DFT results

With HISS, we obtain for oxygen vacancy near the a-HfO₂/a-Al₂O₃ interface (within non-crystalline Al₂O₃, 1.9 Å from interface no. 1) (remark: one site in one model; shallow levels aren't counted; a lower structure may be missing) an equilibrium charge state for E_F = E_VBM of a-HfO₂ of 2 e and a stable charge state at the CBM of amorphous HfO₂ of 0.00 e.
Calculations on substitutional Si on an Hf site near the amorphous HfO₂/amorphous SiO₂ interface (d = 0.3 Å from interface 2 into a-HfO₂, local coordination 7 × O) with r2SCAN (remark: one site in one model; shallow levels aren't counted) yield an equilibrium charge state for E_F = E_VBM of a-HfO₂ of 2 e and a stable charge state at the CBM of amorphous HfO₂ of -2 e.